Calculated properties

formula	space group	functional	formation energy from the elements [eV/atom]
C7H3NO6U	#14	r²SCAN+rVV10	-1.0